Relaxed structures from a DFT study of Zr substituting for Ti at the (113) twin boundary in C54 TiSi2

They can include metastable forms and reference structures, such as a clean host or a free molecule. Learned potentials proposed many of the starting structures, and made any amorphous part.

A periodic cell (Si64Ti31Zr), relaxed in r2SCAN:
96
Lattice="9.5577 0 0 4.7789 8.228 8.5215 4.7789 -8.228 8.5215" pbc="T T T"
Ti 2.384 0.001 0.006
Ti 1.194 -2.045 2.129
Ti 5.97 -2.045 2.128
Si 3.583 -0.718 2.129
Si 8.362 -0.707 2.129
Si 5.971 0.726 2.129
Si 10.751 0.725 2.131
Ti 3.582 2.054 2.128
Ti 8.361 2.054 2.129
Ti 2.399 -4.098 4.271
Ti 7.168 -4.11 4.264
Si 4.783 -2.78 4.258
Si 9.566 -2.772 4.26
Si 7.171 -1.334 4.26
Si 11.947 -1.33 4.262
Ti 4.781 0.001 4.256
Ti 9.56 0.009 4.262
Si 2.391 1.339 4.252
Si 7.17 1.334 4.252
Si 4.773 2.776 4.253
Si 9.553 2.781 4.253
Ti 7.163 4.112 4.262
Ti 5.965 -6.17 6.41
Ti 10.758 -6.178 6.41
Si 8.359 -4.835 6.405
Si 13.14 -4.836 6.396
Si 5.975 -3.392 6.391
Si 10.753 -3.391 6.399
Ti 3.586 -2.061 6.388
Ti 8.364 -2.059 6.39
Si 5.976 -0.722 6.382
Si 10.756 -0.722 6.39
Si 3.579 0.722 6.377
Si 8.359 0.723 6.385
Ti 5.978 2.058 6.369
Ti 10.744 2.05 6.369
Si 3.586 3.392 6.376
Si 8.364 3.391 6.384
Si 5.968 4.836 6.391
Si 10.747 4.837 6.383
Ti 8.358 6.167 6.39
Ti 13.136 6.169 6.388
Ti 11.942 -8.219 8.521
Si 9.553 -6.889 8.528
Si 14.333 -6.894 8.528
Si 7.169 -5.452 8.529
Si 11.947 -5.447 8.529
Ti 4.782 -4.116 8.521
Ti 9.56 -4.108 8.527
Si 7.169 -2.784 8.518
Si 11.952 -2.779 8.521
Si 4.786 -1.342 8.521
Si 9.56 -1.333 8.522
Ti 7.178 -0.009 8.512
Ti 11.947 0.003 8.52
Si 4.815 1.302 8.462
Si 9.551 1.342 8.512
Si 7.17 2.773 8.512
Si 11.906 2.812 8.464
Ti 9.545 4.13 8.512
Ti 14.334 4.117 8.52
Si 7.162 5.448 8.521
Si 11.936 5.456 8.52
Si 9.553 6.898 8.519
Si 14.328 6.893 8.521
Si 5.973 -4.84 10.65
Ti 5.973 -2.075 10.65
Ti 10.749 -2.075 10.65
Si 10.702 0.695 10.649
Ti 8.361 2.054 10.65
Si 6.021 3.419 10.648
Si 10.751 -4.84 10.652
Si 8.361 -3.397 10.652
Si 13.14 -3.407 10.652
Si 13.141 -0.787 10.651
Si 8.362 -0.735 10.651
Si 6.019 0.695 10.654
Zr 13.14 2.055 10.65
Si 10.704 3.42 10.653
Si 8.361 4.85 10.652
Si 13.14 4.901 10.652
Ti 16.721 -4.109 12.777
Si 9.554 -2.784 12.783
Si 14.33 -2.779 12.78
Si 11.935 -1.342 12.782
Si 16.719 -1.333 12.78
Ti 9.545 -0.009 12.793
Ti 14.334 0.003 12.785
Si 7.172 1.342 12.789
Si 11.908 1.302 12.839
Si 9.55 2.772 12.791
Si 14.371 2.813 12.84
Si 10.749 -0.723 14.92
Si 15.527 -0.722 14.912
Si 13.142 0.721 14.927
Si 17.92 0.722 14.918

A periodic cell (Si96Ti47Zr), relaxed in r2SCAN with the first 20 atoms held:
144
Lattice="9.5151 0 0 3.6002 7.5218 0 0 0 28.5201" pbc="T T T"
Si 4.846 6.03 0.62
Si 9.604 6.03 0.62
Si 2.332 2.714 0.798
Si 7.089 2.714 0.798
Si 7.17 7.119 0.988
Si 11.927 7.119 0.988
Ti 4.736 3.611 1.325
Ti 9.494 3.611 1.325
Ti 1.089 0.76 1.959
Ti 5.847 0.76 1.959
Si 5.851 3.106 26.731
Si 10.609 3.106 26.731
Si 4.641 5.986 26.879
Si 9.398 5.986 26.879
Ti 3.598 1.864 27.319
Ti 8.355 1.864 27.319
Si 1.187 0.91 28.019
Si 5.945 0.91 28.019
Ti 2.397 4.916 28.019
Ti 7.155 4.916 28.019
Si 2.346 4.867 2.129
Si 7.103 4.867 2.129
Si 3.523 1.891 2.758
Si 8.281 1.891 2.756
Si 4.789 5.921 3.011
Si 9.546 5.922 3.01
Si 5.927 3.069 3.502
Si 10.685 3.068 3.503
Ti 7.135 7.05 3.664
Ti 11.893 7.05 3.663
Ti 3.531 4.155 4.297
Ti 8.288 4.156 4.294
Si 1.122 0.714 4.489
Si 5.879 0.715 4.488
Si 5.927 5.312 5.117
Si 10.685 5.312 5.113
Si 3.569 1.806 5.262
Si 8.325 1.809 5.257
Si 3.595 6.418 5.828
Si 8.352 6.421 5.83
Ti 5.929 2.946 6.038
Ti 10.688 2.947 6.039
Ti 2.347 0.042 6.62
Ti 7.104 0.046 6.614
Si 3.533 4.106 6.838
Si 8.285 4.108 6.831
Si 4.7 1.191 7.412
Si 9.46 1.188 7.397
Si 5.974 5.203 7.608
Si 10.729 5.212 7.598
Si 2.398 2.301 8.161
Si 7.155 2.304 8.157
Ti 3.571 6.36 8.366
Ti 8.322 6.36 8.371
Ti 4.753 3.438 8.985
Ti 9.509 3.448 8.961
Si 5.922 7.51 9.165
Si 10.673 7.514 9.151
Si 2.347 4.609 9.768
Si 7.108 4.604 9.786
Si 4.78 1.069 9.932
Si 9.518 1.084 9.896
Si 4.796 5.7 10.494
Si 9.553 5.714 10.493
Ti 2.362 2.257 10.69
Ti 7.105 2.251 10.69
Ti 7.154 6.8 11.31
Ti 11.902 6.826 11.286
Si 9.455 3.447 11.505
Si 4.744 3.439 11.567
Si 1.179 0.416 11.981
Si 5.957 0.445 12.101
Si 2.505 4.47 12.325
Si 7.25 4.398 12.452
Si 3.726 1.502 12.609
Si 8.436 1.499 12.605
Ti 9.521 5.628 13.033
Ti 4.752 5.659 13.044
Ti 5.957 2.587 13.764
Zr 10.743 2.592 13.753
Si 7.173 6.593 13.757
Si 11.899 6.616 13.752
Si 3.603 1.475 14.893
Si 8.267 1.477 14.884
Si 6.025 4.812 15.057
Si 10.786 4.864 15.102
Si 5.966 0.39 15.281
Si 1.243 0.38 15.393
Ti 3.639 3.901 15.645
Ti 8.389 3.903 15.624
Ti 7.301 6.747 16.236
Ti 12.057 6.767 16.247
Si 6.034 2.653 16.413
Si 1.282 2.664 16.47
Si 4.862 5.625 17.047
Si 9.605 5.624 17.062
Si 3.58 1.586 17.299
Si 8.346 1.598 17.296
Si 7.2 4.45 17.797
Si 2.452 4.46 17.811
Ti 1.237 0.462 17.989
Ti 5.995 0.468 17.958
Ti 4.842 3.356 18.589
Ti 9.595 3.362 18.604
Si 7.25 6.801 18.781
Si 12 6.807 18.785
Si 2.448 2.206 19.417
Si 7.204 2.2 19.409
Si 4.797 5.705 19.556
Si 9.559 5.709 19.562
Si 4.776 1.091 20.126
Si 9.528 1.097 20.138
Ti 2.436 4.568 20.341
Ti 7.194 4.566 20.335
Ti 6.018 7.468 20.915
Ti 10.776 7.469 20.918
Si 4.832 3.405 21.132
Si 9.591 3.407 21.141
Si 3.663 6.322 21.706
Si 8.418 6.322 21.706
Si 2.388 2.303 21.905
Si 7.145 2.305 21.903
Si 5.965 5.207 22.454
Si 10.722 5.21 22.459
Ti 4.793 1.15 22.669
Ti 9.55 1.15 22.673
Ti 3.607 4.068 23.271
Ti 8.363 4.069 23.273
Si 6.04 7.514 23.455
Si 10.797 7.516 23.457
Si 6.006 2.904 24.079
Si 10.764 2.905 24.08
Si 3.58 6.433 24.218
Si 8.337 6.434 24.218
Si 3.557 1.799 24.788
Si 8.314 1.8 24.789
Ti 6.007 5.25 24.986
Ti 10.765 5.25 24.988
Ti 1.205 0.698 25.591
Ti 5.962 0.698 25.591
Si 3.618 4.059 25.836
Si 8.375 4.059 25.837
Si 7.156 7.058 26.381
Si 11.914 7.058 26.381

A periodic cell (Si96Ti47Zr), relaxed in r2SCAN with the first 20 atoms held:
144
Lattice="9.5151 0 0 3.6002 7.5218 0 0 0 28.5201" pbc="T T T"
Si 4.846 6.03 0.62
Si 9.604 6.03 0.62
Si 2.332 2.714 0.798
Si 7.089 2.714 0.798
Si 7.17 7.119 0.988
Si 11.927 7.119 0.988
Ti 4.736 3.611 1.325
Ti 9.494 3.611 1.325
Ti 1.089 0.76 1.959
Ti 5.847 0.76 1.959
Si 5.851 3.106 26.731
Si 10.609 3.106 26.731
Si 4.641 5.986 26.879
Si 9.398 5.986 26.879
Ti 3.598 1.864 27.319
Ti 8.355 1.864 27.319
Si 1.187 0.91 28.019
Si 5.945 0.91 28.019
Ti 2.397 4.916 28.019
Ti 7.155 4.916 28.019
Si 2.341 4.868 2.132
Si 7.099 4.868 2.132
Si 3.52 1.896 2.761
Si 8.277 1.896 2.762
Si 4.78 5.925 3.013
Si 9.54 5.923 3.014
Si 5.919 3.074 3.508
Si 10.676 3.075 3.51
Ti 7.127 7.056 3.666
Ti 11.884 7.055 3.668
Ti 3.519 4.165 4.305
Ti 8.277 4.164 4.306
Si 1.108 0.721 4.494
Si 5.867 0.721 4.494
Si 5.913 5.325 5.122
Si 10.669 5.323 5.127
Si 3.549 1.817 5.266
Si 8.311 1.815 5.27
Si 3.576 6.434 5.842
Si 8.334 6.432 5.841
Ti 5.911 2.961 6.044
Ti 10.668 2.957 6.049
Ti 2.324 0.061 6.633
Ti 7.083 0.056 6.633
Si 3.503 4.122 6.847
Si 8.271 4.122 6.849
Si 4.679 1.208 7.408
Si 9.435 1.209 7.428
Si 5.945 5.224 7.608
Si 10.709 5.215 7.623
Si 2.367 2.323 8.181
Si 7.127 2.321 8.165
Ti 3.535 6.376 8.385
Ti 8.302 6.381 8.384
Ti 4.721 3.468 8.983
Ti 9.474 3.468 9.012
Si 2.282 0.011 9.178
Si 7.052 0.009 9.178
Si 2.306 4.629 9.819
Si 7.071 4.636 9.779
Si 4.721 1.105 9.907
Si 9.508 1.095 9.944
Si 4.758 5.725 10.507
Si 9.526 5.727 10.536
Ti 2.316 2.267 10.724
Ti 7.092 2.293 10.684
Ti 7.104 6.844 11.319
Ti 11.889 6.833 11.32
Si 4.712 3.456 11.549
Si 9.442 3.461 11.598
Si 5.927 0.516 11.973
Si 1.145 0.464 12.127
Si 7.098 4.437 12.347
Si 2.463 4.418 12.457
Si 8.403 1.54 12.627
Si 3.679 1.554 12.629
Ti 4.701 5.61 13.048
Zr 9.368 5.77 13.267
Ti 5.963 2.552 13.755
Ti 10.686 2.614 13.773
Si 11.965 6.644 13.754
Si 6.814 6.794 13.783
Si 3.615 1.499 14.903
Si 8.291 1.477 14.893
Si 6.125 4.785 15.006
Si 10.895 4.731 15.139
Si 1.192 0.367 15.227
Si 5.983 0.388 15.375
Ti 3.705 3.875 15.627
Ti 8.454 3.832 15.714
Ti 7.349 6.737 16.219
Ti 12.064 6.733 16.21
Si 1.329 2.593 16.42
Si 6.082 2.642 16.417
Si 4.911 5.605 17.009
Si 9.631 5.642 17.036
Si 3.618 1.565 17.305
Si 8.367 1.573 17.298
Si 2.487 4.428 17.784
Si 7.233 4.457 17.811
Ti 1.276 0.438 17.933
Ti 6.026 0.459 17.986
Ti 4.871 3.345 18.58
Ti 9.626 3.347 18.576
Si 7.282 6.789 18.774
Si 12.033 6.781 18.765
Si 2.47 2.184 19.405
Si 7.238 2.194 19.413
Si 4.821 5.699 19.532
Si 9.582 5.698 19.547
Si 4.796 1.086 20.131
Si 9.562 1.075 20.108
Ti 2.458 4.556 20.321
Ti 7.215 4.559 20.338
Ti 6.042 7.457 20.905
Ti 10.803 7.46 20.907
Si 4.853 3.399 21.125
Si 9.61 3.396 21.122
Si 3.688 6.311 21.692
Si 8.444 6.316 21.699
Si 2.404 2.295 21.896
Si 7.163 2.295 21.899
Si 10.744 5.199 22.447
Si 5.983 5.202 22.453
Ti 4.808 1.145 22.667
Ti 9.566 1.142 22.659
Ti 3.624 4.06 23.265
Ti 8.382 4.061 23.264
Si 6.052 7.511 23.45
Si 10.81 7.508 23.45
Si 6.021 2.901 24.075
Si 10.777 2.898 24.073
Si 3.589 6.428 24.21
Si 8.347 6.427 24.213
Si 3.568 1.795 24.785
Si 8.327 1.794 24.783
Ti 6.012 5.248 24.985
Ti 10.77 5.247 24.983
Ti 1.214 0.695 25.588
Ti 5.972 0.695 25.588
Si 3.622 4.057 25.833
Si 8.38 4.056 25.832
Si 7.162 7.057 26.376
Si 11.92 7.056 26.375

A periodic cell (Si96Ti47Zr), relaxed in r2SCAN with the first 20 atoms held:
144
Lattice="9.5151 0 0 3.6002 7.5218 0 0 0 28.5201" pbc="T T T"
Si 4.846 6.03 0.62
Si 9.604 6.03 0.62
Si 2.332 2.714 0.798
Si 7.089 2.714 0.798
Si 7.17 7.119 0.988
Si 11.927 7.119 0.988
Ti 4.736 3.611 1.325
Ti 9.494 3.611 1.325
Ti 1.089 0.76 1.959
Ti 5.847 0.76 1.959
Si 5.851 3.106 26.731
Si 10.609 3.106 26.731
Si 4.641 5.986 26.879
Si 9.398 5.986 26.879
Ti 3.598 1.864 27.319
Ti 8.355 1.864 27.319
Si 1.187 0.91 28.019
Si 5.945 0.91 28.019
Ti 2.397 4.916 28.019
Ti 7.155 4.916 28.019
Si 2.345 4.867 2.13
Si 7.102 4.868 2.129
Si 3.523 1.894 2.759
Si 8.281 1.894 2.758
Si 4.788 5.923 3.012
Si 9.545 5.924 3.011
Si 5.925 3.073 3.504
Si 10.683 3.072 3.504
Ti 7.134 7.053 3.664
Ti 11.892 7.053 3.664
Ti 3.529 4.16 4.3
Ti 8.286 4.161 4.297
Si 1.121 0.718 4.491
Si 5.877 0.719 4.489
Si 5.924 5.319 5.12
Si 10.682 5.318 5.117
Si 3.566 1.812 5.263
Si 8.323 1.815 5.261
Si 3.592 6.428 5.834
Si 8.349 6.429 5.833
Ti 5.926 2.954 6.04
Ti 10.685 2.954 6.04
Ti 2.344 0.052 6.623
Ti 7.1 0.054 6.617
Si 3.528 4.114 6.842
Si 8.285 4.116 6.836
Si 4.697 1.201 7.413
Si 9.456 1.201 7.407
Si 5.97 5.215 7.612
Si 10.726 5.217 7.605
Si 2.393 2.312 8.163
Si 7.151 2.316 8.159
Ti 3.563 6.372 8.376
Ti 8.319 6.37 8.375
Ti 4.75 3.452 8.984
Ti 9.504 3.458 8.974
Si 2.319 0.001 9.168
Si 7.063 0.011 9.151
Si 2.342 4.614 9.781
Si 7.103 4.62 9.791
Si 4.772 1.083 9.93
Si 9.534 1.097 9.915
Si 4.794 5.719 10.503
Si 9.552 5.724 10.5
Ti 2.348 2.27 10.695
Ti 7.101 2.269 10.69
Ti 7.148 6.822 11.314
Ti 11.904 6.827 11.255
Si 9.485 3.462 11.54
Si 4.728 3.46 11.558
Si 1.196 0.46 12.069
Si 5.951 0.467 12.099
Si 2.47 4.417 12.408
Si 7.241 4.417 12.436
Si 3.7 1.532 12.604
Si 8.466 1.524 12.579
Ti 4.725 5.664 13.046
Ti 9.493 5.653 13.049
Si 11.87 6.626 13.647
Ti 5.949 2.615 13.748
Ti 10.718 2.579 13.72
Si 7.144 6.602 13.757
Si 8.286 1.545 14.839
Si 3.547 1.485 14.875
Si 10.787 4.737 15.001
Si 6.001 4.823 15.047
Si 5.931 0.433 15.236
Si 1.258 0.43 15.256
Ti 3.639 3.882 15.634
Ti 8.372 3.925 15.582
Ti 7.299 6.75 16.228
Zr 12.062 6.731 16.186
Si 10.781 2.648 16.4
Si 6.031 2.664 16.395
Si 9.598 5.59 17.049
Si 4.916 5.583 17.076
Si 3.575 1.595 17.281
Si 8.33 1.644 17.276
Si 2.445 4.406 17.818
Si 7.212 4.441 17.795
Ti 1.238 0.46 17.949
Ti 5.991 0.463 17.935
Ti 4.851 3.344 18.587
Ti 9.604 3.352 18.594
Si 7.249 6.793 18.771
Si 12.016 6.793 18.828
Si 2.451 2.184 19.408
Si 7.209 2.19 19.407
Si 4.801 5.689 19.564
Si 9.561 5.701 19.553
Si 4.778 1.082 20.116
Si 9.538 1.092 20.127
Ti 2.439 4.553 20.342
Ti 7.199 4.558 20.334
Ti 6.023 7.458 20.911
Ti 10.776 7.465 20.922
Si 4.839 3.396 21.131
Si 9.592 3.402 21.135
Si 3.662 6.318 21.706
Si 8.423 6.314 21.701
Si 2.39 2.295 21.901
Si 7.149 2.3 21.902
Si 5.968 5.2 22.453
Si 10.724 5.204 22.457
Ti 4.796 1.143 22.664
Ti 9.552 1.145 22.669
Ti 3.608 4.063 23.268
Ti 8.366 4.064 23.27
Si 6.041 7.509 23.453
Si 10.799 7.511 23.459
Si 6.008 2.9 24.077
Si 10.766 2.9 24.078
Si 3.582 6.428 24.218
Si 8.338 6.43 24.215
Si 3.559 1.795 24.785
Si 8.316 1.797 24.788
Ti 6.008 5.247 24.986
Ti 10.766 5.247 24.987
Ti 1.206 0.696 25.59
Ti 5.963 0.697 25.591
Si 3.62 4.057 25.835
Si 8.377 4.057 25.836
Si 7.157 7.057 26.378
Si 11.915 7.057 26.38

A periodic cell (Si96Ti47Zr), relaxed in r2SCAN with the first 20 atoms held:
144
Lattice="9.5151 0 0 3.6002 7.5218 0 0 0 28.5201" pbc="T T T"
Si 4.846 6.03 0.62
Si 9.604 6.03 0.62
Si 2.332 2.714 0.798
Si 7.089 2.714 0.798
Si 7.17 7.119 0.988
Si 11.927 7.119 0.988
Ti 4.736 3.611 1.325
Ti 9.494 3.611 1.325
Ti 1.089 0.76 1.959
Ti 5.847 0.76 1.959
Si 5.851 3.106 26.731
Si 10.609 3.106 26.731
Si 4.641 5.986 26.879
Si 9.398 5.986 26.879
Ti 3.598 1.864 27.319
Ti 8.355 1.864 27.319
Si 1.187 0.91 28.019
Si 5.945 0.91 28.019
Ti 2.397 4.916 28.019
Ti 7.155 4.916 28.019
Si 2.351 4.866 2.131
Si 7.108 4.867 2.129
Si 3.526 1.89 2.759
Si 8.283 1.89 2.758
Si 4.798 5.921 3.013
Si 9.554 5.923 3.011
Si 5.934 3.07 3.503
Si 10.691 3.068 3.502
Ti 7.146 7.049 3.666
Ti 11.904 7.049 3.667
Ti 3.54 4.155 4.298
Ti 8.297 4.157 4.295
Si 1.136 0.713 4.492
Si 5.891 0.716 4.487
Si 5.937 5.313 5.121
Si 10.697 5.31 5.113
Si 3.585 1.805 5.262
Si 8.344 1.812 5.259
Si 3.61 6.419 5.836
Si 8.368 6.421 5.83
Ti 5.948 2.947 6.042
Ti 10.709 2.946 6.037
Ti 2.365 0.044 6.625
Ti 7.121 0.049 6.609
Si 3.553 4.103 6.841
Si 8.311 4.104 6.833
Si 4.721 1.19 7.413
Si 9.476 1.196 7.409
Si 6.002 5.207 7.616
Si 10.743 5.214 7.598
Si 2.42 2.299 8.161
Si 7.181 2.308 8.164
Ti 3.603 6.364 8.378
Ti 8.348 6.357 8.373
Ti 4.787 3.434 8.98
Ti 9.531 3.447 8.976
Si 7.074 0.005 9.132
Si 2.354 0.001 9.176
Si 2.382 4.565 9.699
Si 7.144 4.6 9.799
Si 4.809 1.067 9.943
Si 9.601 1.107 9.917
Si 4.887 5.684 10.487
Si 9.541 5.695 10.506
Ti 2.39 2.272 10.709
Ti 7.14 2.255 10.709
Ti 7.174 6.817 11.33
Zr 11.941 6.786 11.356
Si 4.766 3.446 11.545
Si 9.561 3.458 11.563
Si 1.245 0.486 12.144
Si 5.929 0.477 12.139
Si 7.312 4.398 12.481
Si 3.717 1.53 12.635
Si 8.489 1.609 12.664
Si 2.6 4.324 12.652
Ti 4.832 5.64 13.033
Ti 9.566 5.649 13.054
Ti 5.962 2.611 13.77
Ti 10.712 2.592 13.804
Si 7.234 6.581 13.775
Si 12.048 6.523 13.886
Si 3.5 1.488 14.897
Si 8.252 1.47 14.917
Si 6.019 4.811 15.077
Si 10.748 4.807 15.109
Si 1.179 0.387 15.273
Si 5.938 0.4 15.268
Ti 3.599 3.932 15.56
Ti 8.362 3.91 15.598
Ti 7.238 6.769 16.24
Ti 11.975 6.774 16.3
Si 5.982 2.657 16.404
Si 10.739 2.652 16.424
Si 4.81 5.625 17.043
Si 9.558 5.628 17.061
Si 3.545 1.601 17.292
Si 8.306 1.612 17.305
Si 2.407 4.445 17.783
Si 7.163 4.449 17.786
Ti 1.196 0.468 17.953
Ti 5.954 0.473 17.953
Ti 4.808 3.36 18.584
Ti 9.565 3.365 18.594
Si 7.213 6.805 18.773
Si 11.971 6.808 18.799
Si 2.411 2.203 19.405
Si 7.166 2.206 19.409
Si 4.767 5.707 19.547
Si 9.523 5.711 19.557
Si 4.742 1.096 20.122
Si 9.5 1.099 20.126
Ti 2.407 4.566 20.329
Ti 7.164 4.57 20.326
Ti 5.99 7.469 20.908
Ti 10.746 7.472 20.917
Si 4.807 3.408 21.126
Si 9.564 3.41 21.131
Si 3.637 6.322 21.7
Si 8.393 6.322 21.702
Si 2.365 2.305 21.898
Si 7.124 2.308 21.9
Si 5.942 5.209 22.45
Si 10.7 5.21 22.452
Ti 4.774 1.152 22.663
Ti 9.531 1.151 22.665
Ti 3.587 4.069 23.267
Ti 8.344 4.07 23.269
Si 6.024 7.516 23.45
Si 10.782 7.516 23.454
Si 5.99 2.904 24.076
Si 10.748 2.904 24.076
Si 3.567 6.435 24.214
Si 8.325 6.436 24.214
Si 3.544 1.8 24.787
Si 8.301 1.801 24.788
Ti 5.998 5.251 24.982
Ti 10.756 5.25 24.983
Ti 1.194 0.699 25.589
Ti 5.951 0.699 25.59
Si 3.613 4.06 25.834
Si 8.37 4.06 25.835
Si 7.151 7.057 26.378
Si 11.909 7.057 26.378

A periodic cell (Si96Ti47Zr), relaxed in r2SCAN with the first 20 atoms held:
144
Lattice="9.5151 0 0 3.6002 7.5218 0 0 0 28.5201" pbc="T T T"
Si 4.846 6.03 0.62
Si 9.604 6.03 0.62
Si 2.332 2.714 0.798
Si 7.089 2.714 0.798
Si 7.17 7.119 0.988
Si 11.927 7.119 0.988
Ti 4.736 3.611 1.325
Ti 9.494 3.611 1.325
Ti 1.089 0.76 1.959
Ti 5.847 0.76 1.959
Si 5.851 3.106 26.731
Si 10.609 3.106 26.731
Si 4.641 5.986 26.879
Si 9.398 5.986 26.879
Ti 3.598 1.864 27.319
Ti 8.355 1.864 27.319
Si 1.187 0.91 28.019
Si 5.945 0.91 28.019
Ti 2.397 4.916 28.019
Ti 7.155 4.916 28.019
Si 2.348 4.868 2.13
Si 7.105 4.866 2.133
Si 3.525 1.891 2.76
Si 8.281 1.894 2.761
Si 4.793 5.922 3.014
Si 9.548 5.923 3.012
Si 5.928 3.071 3.508
Si 10.686 3.072 3.501
Ti 7.139 7.05 3.669
Ti 11.897 7.052 3.663
Ti 3.532 4.158 4.299
Ti 8.29 4.159 4.305
Si 1.126 0.718 4.491
Si 5.884 0.715 4.493
Si 5.929 5.314 5.125
Si 10.69 5.32 5.116
Si 3.574 1.809 5.265
Si 8.332 1.809 5.265
Si 3.595 6.428 5.831
Si 8.357 6.425 5.842
Ti 5.936 2.947 6.049
Ti 10.691 2.955 6.032
Ti 2.349 0.045 6.625
Ti 7.107 0.053 6.627
Si 3.542 4.115 6.842
Si 8.294 4.109 6.85
Si 4.705 1.191 7.424
Si 9.463 1.203 7.416
Si 5.988 5.205 7.621
Si 10.733 5.214 7.603
Si 2.408 2.304 8.122
Si 7.16 2.308 8.178
Ti 3.585 6.375 8.369
Ti 8.343 6.36 8.391
Ti 4.762 3.453 8.999
Ti 9.505 3.453 9.002
Si 5.927 7.49 9.168
Si 10.696 7.514 9.175
Si 2.348 4.687 9.746
Si 7.109 4.626 9.814
Si 4.827 1.064 9.937
Si 9.501 1.052 9.935
Si 4.794 5.724 10.533
Si 9.563 5.721 10.54
Ti 7.118 2.27 10.714
Zr 2.347 2.287 10.754
Ti 7.152 6.83 11.344
Ti 11.904 6.807 11.349
Si 4.78 3.476 11.587
Si 9.423 3.481 11.597
Si 5.99 0.459 12.106
Si 1.152 0.42 12.202
Si 7.247 4.43 12.48
Si 8.448 1.528 12.632
Si 2.555 4.41 12.626
Si 3.818 1.501 12.684
Ti 4.781 5.633 13.09
Ti 9.52 5.665 13.081
Ti 5.987 2.594 13.785
Ti 10.681 2.608 13.791
Si 7.162 6.607 13.788
Si 11.961 6.611 13.79
Si 3.484 1.481 14.921
Si 8.277 1.49 14.9
Si 6.04 4.797 15.089
Si 10.785 4.81 15.083
Si 1.175 0.381 15.235
Si 5.957 0.387 15.292
Ti 3.62 3.913 15.581
Ti 8.386 3.901 15.62
Ti 7.272 6.756 16.248
Ti 12.02 6.761 16.245
Si 6.008 2.643 16.415
Si 10.766 2.65 16.414
Si 4.83 5.621 17.041
Si 9.592 5.625 17.051
Si 3.573 1.588 17.304
Si 8.322 1.595 17.297
Si 2.431 4.443 17.783
Si 7.186 4.446 17.793
Ti 1.22 0.463 17.942
Ti 5.978 0.464 17.96
Ti 4.827 3.357 18.586
Ti 9.585 3.357 18.584
Si 7.233 6.797 18.778
Si 11.989 6.798 18.776
Si 2.426 2.198 19.405
Si 7.188 2.2 19.407
Si 4.785 5.706 19.546
Si 9.542 5.704 19.551
Si 4.76 1.092 20.123
Si 9.52 1.089 20.118
Ti 2.424 4.564 20.325
Ti 7.18 4.564 20.329
Ti 6.007 7.465 20.909
Ti 10.764 7.466 20.909
Si 4.821 3.405 21.127
Si 9.579 3.403 21.125
Si 3.653 6.318 21.698
Si 8.409 6.319 21.7
Si 2.378 2.302 21.897
Si 7.136 2.302 21.898
Si 10.713 5.205 22.449
Si 5.955 5.206 22.451
Ti 4.784 1.149 22.663
Ti 9.542 1.148 22.662
Ti 3.598 4.066 23.266
Ti 8.356 4.066 23.266
Si 10.79 7.512 23.45
Si 6.032 7.513 23.451
Si 6 2.902 24.074
Si 10.757 2.901 24.074
Si 3.574 6.433 24.212
Si 8.332 6.432 24.213
Si 3.551 1.798 24.785
Si 8.309 1.798 24.785
Ti 6.003 5.249 24.982
Ti 10.76 5.249 24.982
Ti 1.2 0.698 25.589
Ti 5.958 0.697 25.589
Si 3.616 4.059 25.833
Si 8.374 4.058 25.833
Si 7.154 7.057 26.377
Si 11.912 7.057 26.377
